DFT results

We ran revTPSS on Mo₂W₂TeS₃Se₄ (Pm) (remark: doubtful: it includes the strain energy of another functional's geometry) and found that its formation energy referenced to the Pm phases of WMoS₂Se₂ and WMoTe₂Se₂ is 9.355 meV atom⁻¹. When Mo₂W₂Te₃SSe₄ (Pm) is calculated with optB88-vdW (remark: doubtful: it includes the strain energy of another functional's geometry), the formation energy referenced to the Pm phases of WMoS₂Se₂ and WMoTe₂Se₂ is 13.09 meV atom⁻¹. We ran optB88-vdW on MoWTeSSe₂ (Pm) (remark: doubtful: it includes the strain energy of another functional's geometry) and found that its formation energy referenced to the Pm phases of WMoS₂Se₂ and WMoTe₂Se₂ is 13.91 meV atom⁻¹.